{"compound": "P63/mmc Pr(0001) on P3221 CaIr2P2(0001)", "method": "r2SCAN+rVV10", "remark": "this method failed a lab check: work of separation", "work of separation [J/m²]": 2.87}
{"compound": "tetragonal AgAuF4(112)/rhombohedral TlErS2(0001) stack", "method": "r2SCAN+rVV10", "work of separation [J/m²]": 0.489, "shortest distance across [Å]": 2.83, "interface dipole [eV]": 1.97}
{"compound": "orthorhombic Mg2SiO4(100)/tetragonal MgF2(100) stack", "method": "r2SCAN+rVV10", "work of separation [J/m²]": 1.57, "shortest distance across [Å]": 1.90, "interface dipole [eV]": -2.68}
{"compound": "cubic RuAl(110)/rhombohedral Al2O3(01-12) stack", "method": "r2SCAN+rVV10", "remark": "this method failed a lab check: work of separation", "work of separation [J/m²]": 1.37}
{"compound": "tetragonal MgF2(100)/orthorhombic BaTiO3(100) stack", "method": "r2SCAN+rVV10", "work of separation [J/m²]": 0.650, "shortest distance across [Å]": 1.96, "interface dipole [eV]": 0.644}
{"compound": "β-Ta2N(10-10)/orthorhombic Co2Si(001) stack", "method": "r2SCAN+rVV10", "work of separation [J/m²]": 3.89, "shortest distance across [Å]": 1.91, "contact potential [eV]": -0.569}
{"compound": "cubic TmMg(110)/orthorhombic La2TiO5(010) stack, coincidence cell 2", "method": "r2SCAN+rVV10", "remark": "this method failed a lab check: work of separation", "work of separation [J/m²]": 1.57}
{"compound": "tetragonal LaOBr(001)/cubic CaS(100) stack, coincidence cell 2", "method": "r2SCAN+rVV10", "work of separation [J/m²]": 0.224, "shortest distance across [Å]": 3.34, "interface dipole [eV]": 0.0481}
{"compound": "C49 ZrSi2(010)/pyrochlore Bi2Ir2O7(100) stack", "method": "r2SCAN+rVV10", "work of separation [J/m²]": 4.32, "shortest distance across [Å]": 1.89, "contact potential [eV]": 0.0513}
{"compound": "F-43m TiPtSn(100) on Fm-3m SnF3(100)", "method": "r2SCAN+rVV10", "work of separation [J/m²]": 0.894, "shortest distance across [Å]": 2.02, "interface dipole [eV]": -0.750}
{"compound": "AuCu3-type TmIn3(111)/tetragonal SrCu2O2(100) stack", "method": "r2SCAN+rVV10", "remark": "this method failed a lab check: work of separation", "work of separation [J/m²]": 1.27}
{"compound": "cubic CsCl(110)/cubic Cs2SnCl6(110) stack", "method": "r2SCAN+rVV10", "work of separation [J/m²]": 0.140, "shortest distance across [Å]": 3.52, "interface dipole [eV]": -0.177}
{"compound": "cubic HfN(100)/hexagonal Sc2O2S(0001) stack", "method": "r2SCAN+rVV10", "remark": "this method failed a lab check: work of separation", "work of separation [J/m²]": 2.08}
{"compound": "Ag(111) on BaO(001)", "method": "r2SCAN+rVV10", "remark": "this method failed a lab check: a work of adhesion's change between two substrates", "work of separation [J/m²]": 0.650, "work of adhesion (at most twice the metal's surface energy) [J/m²]": 0.646, "contact angle [degrees]": 119}
{"compound": "R-3m GeSb2Te4(0001) on R-3m BaTiF6(11-20)", "method": "r2SCAN+rVV10", "work of separation [J/m²]": 0.193, "shortest distance across [Å]": 3.13, "interface dipole [eV]": -0.157}
{"compound": "Pnma Ni3B(010) on F-43m GaN(110)", "method": "r2SCAN+rVV10", "remark": "this method failed a lab check: work of separation", "work of separation [J/m²]": 3.21}
{"compound": "hexagonal BN(0001)/cubic ScNiSb(110) stack", "method": "r2SCAN+rVV10", "work of separation [J/m²]": 0.444, "shortest distance across [Å]": 2.57, "interface dipole [eV]": -0.806}
{"compound": "I-42m Cu2HgGeS4(001) on Fd-3m Co3O4(100)", "method": "r2SCAN+rVV10", "work of separation [J/m²]": 1.80, "shortest distance across [Å]": 1.91, "interface dipole [eV]": -0.516}
{"compound": "hexagonal Pt2Si3(0001)/bcc Mo(110) stack, coincidence cell 2", "method": "r2SCAN+rVV10", "work of separation [J/m²]": 3.96, "shortest distance across [Å]": 2.41, "contact potential [eV]": -0.316}
{"compound": "R-3m PtCoO2(01-12) on Pnma YF3(010)", "method": "r2SCAN+rVV10", "remark": "this method failed a lab check: work of separation", "work of separation [J/m²]": 0.870}
{"compound": "fcc Al(100)/MoSi2-type TaNi2(001) stack", "method": "r2SCAN+rVV10", "work of separation [J/m²]": 4.07, "shortest distance across [Å]": 2.30, "contact potential [eV]": -0.892}
{"compound": "orthorhombic Gd3NbO7(010)/α-CdP2(100) stack", "method": "r2SCAN+rVV10", "work of separation [J/m²]": 0.683, "shortest distance across [Å]": 2.15, "interface dipole [eV]": 0.0227}
{"compound": "tetragonal Ba2PbO4(110)/tetragonal CuInSe2(103) stack", "method": "r2SCAN+rVV10", "work of separation [J/m²]": 1.05, "shortest distance across [Å]": 2.00, "interface dipole [eV]": -0.460}
{"compound": "trigonal TiSe2(0001)/rhombohedral Bi2Te2S(0001) stack", "method": "r2SCAN+rVV10", "remark": "this method failed a lab check: work of separation", "work of separation [J/m²]": 0.253}